1. A-type La₂O₃, Hf–vacancy defect pair (HfLa–VO), charge -3, spin 1, on the O site with 4 La at a mean 2.39 Å, about Cs symmetry, nucleus: La with 6 O at 2.40 to 3.03 Å, 3.69 Å from the atom with the most spin, mean of 2 alike: HSE06 hybrid DFT (remark: hardly checked against measurements for such a metal; the ground state is unsure; the orbital term is left out, and may be large; the isotropic part lacks core polarization) principal ¹³⁹La hyperfine value (smallest in size) 84.9 MHz, principal ¹³⁹La hyperfine value (middle in size) 96.4 MHz, principal ¹³⁹La hyperfine value (largest in size) 119 MHz